Calculated properties

Compound, Symmetry, Case, Functional, Remark, Highest Γ-point phonon frequency [cm⁻¹]
AsGa3PSb, No. 156, -, SevenNet-l3i5 (machine-learned potential), without LO-TO splitting, 318
PtS2Se2Ti, No. 10, -, MACE-MPA-0+D3(BJ) (machine-learned potential), without LO-TO splitting, 307
O8SiTiZr2, No. 12, -, MACE-MPA-0 (machine-learned potential), without LO-TO splitting, 781
AlInO3, No. 155, -, MACE-MPA-0+D3(BJ) (machine-learned potential), without LO-TO splitting, 672
CuHgI4Li, No. 16, -, MACE-MPA-0 (machine-learned potential), without LO-TO splitting, 257
NaNbS2, P63/mmc, -, GGA-PBE, without LO-TO splitting, 406
Ge2HfSi2Ta3, No. 6, -, PET-MAD-S 1.6 (machine-learned potential), without LO-TO splitting, 393
GePd2Si, No. 11, -, PET-OMat-S (machine-learned potential), without LO-TO splitting, 333
InBNP, P3m1, at 12 GPa, PBE+D3, without LO-TO splitting, 981
Au2Sc, No. 139, -, PW91, without LO-TO splitting, 216
Mg3ZnO4, P4/mmm, -, rigid-ion Morse (force field), without LO-TO splitting, 668
Al2Ni, No. 164, "-2.4% strain along [0001], no Poisson relaxation", PET-MAD-S 1.6 (machine-learned potential), without LO-TO splitting, 400
CGeSi2, No. 122, -, r²SCAN, without LO-TO splitting, 701
AsCdPRb4, No. 160, lattice fixed to that of K4CdAsP, PET-OMat-S+D3(BJ) (machine-learned potential), without LO-TO splitting, 347
AlAs4In3, No. 215, -, vdW-DF-C09, without LO-TO splitting, 329
Pb2SeTe, No. 123, +1.5% [110] uniaxial strain, r²SCAN, without LO-TO splitting, 78
Al2S3, R3, -, GGA-PBEsol, without LO-TO splitting, 547
CoGeSi3Ti3, No. 6, -, PET-OMat-S (machine-learned potential), without LO-TO splitting, 447
Y2Se2Te, I-4m2, -, GGA-PBEsol, without LO-TO splitting, 227
HfNbO8Ti2, No. 44, -, MACE-MPA-0 (machine-learned potential), without LO-TO splitting, 676
Ba2SnTiO6, P4/mmm, +4.5% biaxial strain in the (001) plane, PET-OMat-S (machine-learned potential), without LO-TO splitting, 719
Al3P2Sb, No. 156, lattice fixed to that of Ga3P2Sb, GGA-PBE, without LO-TO splitting, 424
LaO3Y, No. 156, -, GGA-PBEsol, without LO-TO splitting, 492
Cd2Zn6S7Se, Cm, -, PET-MAD-S 1.6 (machine-learned potential), without LO-TO splitting, 334